[HISS + one-dimensional multiphonon theory with HSE06 coupling] m-hafnium oxide, Cu replacing Hf, spin state with total moment 2 μB for defect charge +1 and 1 μB for defect charge 0 (remark: the same atoms are lower as another defect; the spin is unsure; the host also self-traps holes; near or past the s-wave limit, so it only shows fast capture; such values missed their lab check badly, and real capture can be far faster): direct multiphonon capture cross-section at 300 K (hole capture at charge 0) = 2e-14 cm²
[HISS + one-dimensional multiphonon theory with HSE06 coupling] GaN (gallium nitride), Ir interstitial, total magnetic moment 0 μB for q = +3 and 1 μB for q = +2, metastable configuration at q = +2 (remark: one charge is never the lowest (negative U); the carrier changes its orbital on the way; from an extrapolated curve; other routes probably dominate; such values missed their lab check badly, and real capture can be far faster): direct multiphonon capture cross-section at 300 K (electron capture at charge +3) = 2.4e-17 cm²